Calculated properties

Sc4NiRh in C2/c, monoclinic was studied in r2SCAN meta-GGA, where its spectral extent of optical hyperbolicity equals 0.00 eV and its mean imaginary part of the interband dielectric function from 800 to 2500 nm equals 36.
La6P3Se2S in C2/m, monoclinic was studied in r²SCAN+rVV10, where its spectral extent of optical hyperbolicity equals 0.00 eV and its mean imaginary part of the interband dielectric function from 800 to 2500 nm equals 2.1.
Within r2SCAN meta-GGA, InHf4N3 in P63/mmc, hexagonal is found to have a spectral extent of optical hyperbolicity of 0.00 eV and a mean imaginary part of the interband dielectric function from 800 to 2500 nm of 47.
Within r2SCAN meta-GGA, BiSc6S4 in Cmcm is found to have a spectral extent of optical hyperbolicity of 0.00 eV and a mean imaginary part of the interband dielectric function from 800 to 2500 nm of 38.
Zr2Pd2Ga3 in C2/m was studied in r2SCAN meta-GGA, where its spectral extent of optical hyperbolicity equals 0.00 eV and its mean imaginary part of the interband dielectric function from 800 to 2500 nm equals 35.
Within r2SCAN meta-GGA, LaPdPtIn in R3m is found to have a spectral extent of optical hyperbolicity of 0.00 eV and a mean imaginary part of the interband dielectric function from 800 to 2500 nm of 31.
Within r2SCAN meta-GGA, Mg5In6Sn in Immm is found to have a spectral extent of optical hyperbolicity of 0.00 eV and a mean imaginary part of the interband dielectric function from 800 to 2500 nm of 74.
Within r2SCAN meta-GGA, Ti2CuN in Cmcm is found to have a spectral extent of optical hyperbolicity of 0.00 eV and a mean imaginary part of the interband dielectric function from 800 to 2500 nm of 39.
Within r2SCAN meta-GGA, La6Ag5Ga in Immm, orthorhombic is found to have a spectral extent of optical hyperbolicity of 0.00 eV and a mean imaginary part of the interband dielectric function from 800 to 2500 nm of 32.
Within r2SCAN meta-GGA, Mg2IrSn in P63/mmc, hexagonal is found to have a spectral extent of optical hyperbolicity of 0.01 eV and a mean imaginary part of the interband dielectric function from 800 to 2500 nm of 14.
Within r2SCAN meta-GGA, Ca3Au4Si2 in C2/m, monoclinic is found to have a spectral extent of optical hyperbolicity of 0.00 eV and a mean imaginary part of the interband dielectric function from 800 to 2500 nm of 37.
LaGa2Ge in P4/mmm, tetragonal was studied in r2SCAN meta-GGA, where its spectral extent of optical hyperbolicity equals 0.00 eV and its mean imaginary part of the interband dielectric function from 800 to 2500 nm equals 48.
SrMgPt2Ga2 in P-3m1, trigonal was studied in r2SCAN meta-GGA, where its spectral extent of optical hyperbolicity equals 0.39 eV and its mean imaginary part of the interband dielectric function from 800 to 2500 nm equals 16.
Ta8Mo in I4/mmm, tetragonal was studied in r2SCAN meta-GGA, where its spectral extent of optical hyperbolicity equals 0.00 eV and its mean imaginary part of the interband dielectric function from 800 to 2500 nm equals 27.
Within r2SCAN meta-GGA, CaMg4In2 in P42/mnm, tetragonal is found to have a spectral extent of optical hyperbolicity of 0.00 eV and a mean imaginary part of the interband dielectric function from 800 to 2500 nm of 58.
CaY2Sn9 in P4/mmm, tetragonal was studied in r2SCAN meta-GGA, where its spectral extent of optical hyperbolicity equals 0.00 eV and its mean imaginary part of the interband dielectric function from 800 to 2500 nm equals 61.
HfZr2Au in P4/mmm, tetragonal was studied in r2SCAN meta-GGA, where its spectral extent of optical hyperbolicity equals 0.00 eV and its mean imaginary part of the interband dielectric function from 800 to 2500 nm equals 44.
Within r2SCAN meta-GGA, Ni2CuGa in Pmmn, orthorhombic is found to have a spectral extent of optical hyperbolicity of 0.00 eV and a mean imaginary part of the interband dielectric function from 800 to 2500 nm of 22.
InAl5 in C2/m, monoclinic was studied in r2SCAN meta-GGA, where its spectral extent of optical hyperbolicity equals 0.00 eV and its mean imaginary part of the interband dielectric function from 800 to 2500 nm equals 77.
Ca5MgZn6 in Immm was studied in r2SCAN meta-GGA, where its spectral extent of optical hyperbolicity equals 0.00 eV and its mean imaginary part of the interband dielectric function from 800 to 2500 nm equals 24.
Sr2Ni4SnAs3 in P-4m2 was studied in r2SCAN meta-GGA, where its spectral extent of optical hyperbolicity equals 0.00 eV and its mean imaginary part of the interband dielectric function from 800 to 2500 nm equals 27.
CaPd4In6 in P-6m2 was studied in r2SCAN meta-GGA, where its spectral extent of optical hyperbolicity equals 0.00 eV and its mean imaginary part of the interband dielectric function from 800 to 2500 nm equals 51.
Within r2SCAN meta-GGA, Pt2As in C2/m, monoclinic is found to have a spectral extent of optical hyperbolicity of 0.00 eV and a mean imaginary part of the interband dielectric function from 800 to 2500 nm of 43.
CaPd3Pt2 in P6/mmm, hexagonal was studied in r2SCAN meta-GGA, where its spectral extent of optical hyperbolicity equals 0.00 eV and its mean imaginary part of the interband dielectric function from 800 to 2500 nm equals 42.
Mg8RuZn2 in C2/m, monoclinic was studied in r2SCAN meta-GGA, where its spectral extent of optical hyperbolicity equals 0.00 eV and its mean imaginary part of the interband dielectric function from 800 to 2500 nm equals 51.
Within r2SCAN meta-GGA, MgAgIn14 in P4/mmm, tetragonal is found to have a spectral extent of optical hyperbolicity of 0.00 eV and a mean imaginary part of the interband dielectric function from 800 to 2500 nm of 88.
Sr2MgAu3Ge4 in P-4m2, tetragonal was studied in r2SCAN meta-GGA, where its spectral extent of optical hyperbolicity equals 0.00 eV and its mean imaginary part of the interband dielectric function from 800 to 2500 nm equals 34.
Within r2SCAN meta-GGA, GaAl2 in Pnma is found to have a spectral extent of optical hyperbolicity of 0.00 eV and a mean imaginary part of the interband dielectric function from 800 to 2500 nm of 68.
Ba3Cu2Ga3 in C2/m, monoclinic was studied in r2SCAN meta-GGA, where its spectral extent of optical hyperbolicity equals 0.00 eV and its mean imaginary part of the interband dielectric function from 800 to 2500 nm equals 32.
ZrSnS2 in R-3m, rhombohedral was studied in r2SCAN meta-GGA, where its spectral extent of optical hyperbolicity equals 0.18 eV and its mean imaginary part of the interband dielectric function from 800 to 2500 nm equals 14.
Y2IrAgAl4 in Amm2, orthorhombic was studied in r2SCAN meta-GGA, where its spectral extent of optical hyperbolicity equals 0.00 eV and its mean imaginary part of the interband dielectric function from 800 to 2500 nm equals 26.
Within r2SCAN meta-GGA, CaMgPt2Al in I-4m2 is found to have a spectral extent of optical hyperbolicity of 0.00 eV and a mean imaginary part of the interband dielectric function from 800 to 2500 nm of 28.